First-principles data

hexagonal TiRhSi (P-62m, hexagonal)
functional: DFT (r2SCAN)
resistivity times mean free path along worst axis: 28.0 ×10⁻¹⁶ Ω m²

monoclinic Pu₂Cl₂F₃ (C2/m, monoclinic)
functional: r²SCAN shifted to the HSE06 gap
refractive index at 589 nm (at 54° from c): 2.24
refractive index at 589 nm (along b): 1.88
refractive index at 589 nm (at 30° from a): 1.89